Simulation summary

formula, symmetry, system, theory, remark, surface energy [J/m²]
molybdenum digermanide (100), Pnma, 12.6 Å thick, r²SCAN, doubtful: it includes the strain energy of another functional's geometry, 1.9